We ran DFT-HSE06 on Sb₂STe₂ in R-3m and found that its computed band gap is 0.42 eV.